DFT results

Q: What does harmonic transition-state theory on r²SCAN+rVV10//rev-vdW-DF2 give for conversion of the ring species cyclo[C(CH2CH3)(O)CCCHCH]* to cyclo[C(CH2CH3)(O)CCCCH]* with release of H* onto Ru(10-15) (remark: the same calculation in rev-vdW-DF2 missed its lab check on barriers)?
A: The log10 of the forward rate constant in s⁻¹ (200 °C) is 6.6, the log10 of the forward rate constant in s⁻¹ (300 °C) is 7.8, the log10 of the forward rate constant in s⁻¹ (400 °C) is 8.6 and the log10 of the backward rate constant in s⁻¹ (300 °C, per site at unit coverages) is 6.3.

Task: estimate the harmonic transition-state theory on RPBE//rev-vdW-DF2 result for the dissociation of adsorbed OBO into adsorbed BO and O on Mo(110).
Answer: log10 of the forward rate constant in s⁻¹ (200 °C) 6.3, log10 of the forward rate constant in s⁻¹ (300 °C) 7.5, log10 of the forward rate constant in s⁻¹ (400 °C) 8.3 and log10 of the backward rate constant in s⁻¹ (300 °C, per site at unit coverages) 2.7